compound, theory, remark, log10 of the rate constant for desorption in s⁻¹ at 200 °C, log10 of the rate constant for desorption in s⁻¹ at 300 °C, log10 of the rate constant for desorption in s⁻¹ at 400 °C
Al(C2H5)2Cp adsorbed on Al-terminated NiAl(100), detailed balance with unit sticking on optB88-vdW//rev-vdW-DF2, "the same calculation in rev-vdW-DF2 missed its lab check on binding energies; an adsorbate's ring lies on the surface, and has nearly left its metal", -11.9, -6.3, -2.4
CH2NCCH adsorbed on θ-CuAl2(101) (Al/Cu-terminated), detailed balance with unit sticking on r²SCAN+rVV10//rev-vdW-DF2, the same calculation in rev-vdW-DF2 missed its lab check on binding energies, -12.6, -7.1, -3.4